Simulation summary

triiron aluminide (I4/mmm, no. 139) by r²SCAN -> per-atom electron population of the occupied Fe(3d) states 6.8, centroid of the occupied Fe 3d PDOS (E_F = 0) -2.59 eV, per-atom electron population of the occupied Al(3p) states 2.7, centroid of the occupied Al 3p PDOS (E_F = 0) -3.71 eV
Sr2Pt4GaSb3 (P-4m2, no. 115) by r²SCAN -> partial DOS of Sr 4d states at E_F per eV and Sr atom 0.46, partial DOS of Pt 5d states at E_F per eV and Pt atom 0.36, partial DOS of Ga 4s states at E_F per eV and Ga atom 0.083, partial DOS of Ga 4p states at E_F per eV and Ga atom 0.51, partial DOS of Sb 5s states at E_F per eV and Sb atom 0.053, partial DOS of Sb 5p states at E_F per eV and Sb atom 0.46
MgRhPd2B (P4/mmm, no. 123) by r²SCAN -> resistivity × MFP, worst axis 162 ×10⁻¹⁶ Ω m²
ScIr3B (Pm-3m, no. 221) by r²SCAN -> G 131 GPa, elastic modulus 337 GPa, Poisson coefficient 0.28, D_calc 15 g/cc, bulk modulus 257 GPa, elastic anisotropy (universal index) 0.45
FeNiAs (P4/nmm) by r²SCAN -> reflectance at 450 nm 51 %, reflectance at 550 nm 52 %, reflectance at 633 nm 55 %, reflectance at 650 nm 54 %
MnSb4O12 (P1, no. 1) by r2SCAN+U -> per-atom electron population of the occupied O(2p) states 5.0, occupied O 2p band center relative to the valence band maximum -2.80 eV
alpha-aluminium trifluoride by r²SCAN -> calculated smallest direct gap 9.08 eV [experiment: band gap 11.0 eV (approximate value)]
SrCuNpO5 (P-1, no. 2) by r²SCAN -> electron effective mass m* 3.50 m_0
Ca5Te3O14 (Cmce) by r²SCAN -> 11 component of the elastic stiffness tensor in Voigt notation 230 GPa, 12 component of the elastic stiffness tensor in Voigt notation 85.7 GPa, 13 component of the elastic stiffness tensor in Voigt notation 79.1 GPa, 22 component of the elastic stiffness tensor in Voigt notation 233 GPa, 23 component of the elastic stiffness tensor in Voigt notation 83.3 GPa, 33 component of the elastic stiffness tensor in Voigt notation 200 GPa
Co4NiPt (P6/mmm, no. 191) by r²SCAN -> magnetization 1.50 T, spin polarization at the Fermi level -61 %
C2H8Cl5Hg2N (P2_1/c, no. 14) by r2SCAN+rVV10 -> 11 component of the elastic stiffness tensor in Voigt notation 27.4 GPa, 12 component of the elastic stiffness tensor in Voigt notation 10.3 GPa, 13 component of the elastic stiffness tensor in Voigt notation 10.0 GPa, 22 component of the elastic stiffness tensor in Voigt notation 22.5 GPa, 23 component of the elastic stiffness tensor in Voigt notation 9.8 GPa, 33 component of the elastic stiffness tensor in Voigt notation 18.3 GPa
CaCu2F9 (P321, no. 150) by r2SCAN shifted to the HSE06 gap -> long-wavelength refractive index 2.67, electronic dielectric constant 7.15, n(589 nm) 1.94, birefringence Δn at long wavelengths 1.314, birefringence at 589 nm 0.736, photon energy at which the direct absorption coefficient reaches 1 μm⁻¹ 0.82 eV
Pd8Zn2Se (P4/mmm, no. 123) by r²SCAN -> reflectance at 450 nm 60 %, reflectance at 550 nm 63 %, reflectance at 633 nm 64 %, reflectance at 650 nm 65 %
La2Y3Ni2 (C2/m, no. 12) by r²SCAN -> 44 component of the elastic stiffness tensor in Voigt notation 17.1 GPa, 55 component of the elastic stiffness tensor in Voigt notation 18.6 GPa, 66 component of the elastic stiffness tensor in Voigt notation 18.4 GPa, 15 component of the elastic stiffness tensor in Voigt notation 1.3 GPa, 25 component of the elastic stiffness tensor in Voigt notation -3.2 GPa, 35 component of the elastic stiffness tensor in Voigt notation -7.2 GPa
La2Au4ZnGa3 (P-4m2, no. 115) by r²SCAN -> perceptual lightness L* 81, CIELAB red-green coordinate a* -4, CIELAB b* 10, C* 11
CoAl4 (Cmmm, no. 65) by r²SCAN -> C_abs/V of a small sphere in water (400–700 nm) 11 μm²/μm³, C_abs/V of a small sphere in water (700–1350 nm) 3.8 μm²/μm³
TaRuPt2 (I4/mmm) by r²SCAN -> spectral position of the reflectivity minimum 440 nm, reflectance at the dip 56 %
KTlAg2Cl6 (R3, no. 146) by r2SCAN+rVV10 -> per-atom electron population of the occupied K(3p) states 6.0, occupied K 3p band center relative to the valence band maximum -12.54 eV, per-atom electron population of the occupied Tl(6s) states 1.1, occupied Tl 6s band center relative to the valence band maximum -6.94 eV, per-atom electron population of the occupied Tl(6p) states 1.3, per-atom electron population of the occupied Ag(4d) states 9.9
HgIrBr6 (C2/m, no. 12) by r2SCAN+rVV10 -> resistivity × MFP, worst axis 807 ×10⁻¹⁶ Ω m²
Mg2CrO4 (C2/c) by HSE -> highest Cr on-site moment magnitude within atom-centered spheres 1.71 Bohr magnetons
C6H8ClNO3 (P21/c) by r2SCAN+rVV10 -> average QTAIM charge of C 0.47 e, average QTAIM charge of H 0.37 e, average QTAIM charge of O -1.24 e, average QTAIM charge of N -1.35 e, average QTAIM charge of Cl -0.76 e
Hf9Ni11 (I4/m, no. 87) by r²SCAN (remark: elastically unstable) -> D_calc 12.2 g/cc
Na2CrCl4 (P2_1/c, no. 14) by r2SCAN+U -> 46 component of the elastic stiffness tensor in Voigt notation 2.5 GPa
KGeF6 (R-3m, no. 166) by r²SCAN -> E_form -2.42 eV/atom
Ti2Pt2Cu (P4/mbm, no. 127) by r²SCAN -> E_form -0.67 eV/atom
Rb2Np3RuO12 (R-3m, no. 166) by r²SCAN -> E_form -2.56 eV/atom
FeGaAl (I4mm) by r²SCAN -> B_0 123 GPa
YMg5Ag2 (Immm, no. 71) by r²SCAN -> perceptual lightness L* 86, CIELAB red-green coordinate a* 0.00, CIELAB b* 1, C* 1
Ni6BAs2 (P-62m, no. 189) by r²SCAN -> reflectance at 450 nm 54 %, reflectance at 550 nm 57 %, reflectance at 633 nm 60 %, reflectance at 650 nm 59 %
Hf2Zr2C3 (C2/m) by r²SCAN -> average Bader volume of Hf 16.0 Å3, average Bader volume of Zr 13.2 Å3, average Bader volume of C 14.7 Å3
SrTi4O8 (P-1) by r2SCAN+U -> B_0 84 GPa
BaCu2F8 (C2) by r²SCAN -> electric field gradient (EFG) V_zz at barium nuclei -4.64 ×10²¹ V/m², Ba-site field-gradient asymmetry parameter 0.05, Ba quadrupolar coupling constant C_Q (absolute value) 26.5 MHz, highest NQR transition frequency for Ba 13.2 MHz, electric field gradient (EFG) V_zz at copper nuclei -25.7 ×10²¹ V/m², Cu-site field-gradient asymmetry parameter 0.03